Calculated properties

NbVN2 in Pmm2, No. 25, Sb replacing Nb, 25% Sb by optB88-vdW (remark: doubtful: the average over energy may be far from the value at the Fermi level itself, and can even change the other way) => DOS near EF (about ±0.4 eV) 0.230 states/eV per atom
pyrite iridium(IV) sulfide by r²SCAN (remark: doubtful) => DOS near EF (about ±0.4 eV) 0.648 states/eV per atom
RhCo3Ni in Imm2 by GGA-PBEsol => DOS near EF (about ±0.4 eV) 1.278 states/eV per atom, DOS spin polarization near EF -36.50 %, largest atomic spin magnetic moment 1.717 Bohr magnetons, E_mix (ref. RhCo4 and RhNi4, both Immm) -7.629 meV/atom
Y2CO in R-3m, No. 166, Cl replacing O, 1 in 7 by DFT-LDA (remark: doubtful: the average over energy may be far from the value at the Fermi level itself, and can even change the other way) => DOS near EF (about ±0.4 eV) 0.116 states/eV per atom
δ-Pd2Al3 in P-3m1, Cd substituting for Al (6-fold site), 1 in 18 by rSCAN => DOS near EF (about ±0.4 eV) 0.247 states/eV per atom
HfZr2CN2 in P-3m1, No. 164, neutral Zr vacancy, 24-atom cell by r²SCAN => DOS near EF (about ±0.4 eV) 0.151 states/eV per atom
Li15Si4 in I-43d, No. 220, neutral Li vacancy (13-fold site), 38-atom cell by PBE+D4 (remark: doubtful) => DOS near EF (about ±0.4 eV) 0.300 states/eV per atom
Al13Os4 in C2/m, No. 12, Ga replacing Al (site 7 of 7), 7.69% Ga by r²SCAN => DOS near EF (about ±0.4 eV) 0.227 states/eV per atom
TiMoS2Se2 in P-6m2, No. 187, neutral Mo-on-Ti antisite defect, 24-atom cell by GFN1-xTB (tight binding) (remark: doubtful: it relaxed to a cell whose proportions differ from the given one's by over 8%) => DOS near EF (about ±0.4 eV) 0.617 states/eV per atom
HgIn in R-3m, No. 166, Sn replacing In, under +2.4% of biaxial strain in the (0001) plane, 1 in 16 by optB86b-vdW => DOS near EF (about ±0.4 eV) 0.427 states/eV per atom
TiMoTe4 in P-6m2, Sb substituting for Te (next to 3 Mo), 25% Sb by rev-vdW-DF2 => DOS near EF (about ±0.4 eV) 0.812 states/eV per atom
TaWN2 in P-6m2, No. 187 by GGA-PBEsol => DOS near EF (about ±0.4 eV) 0.386 states/eV per atom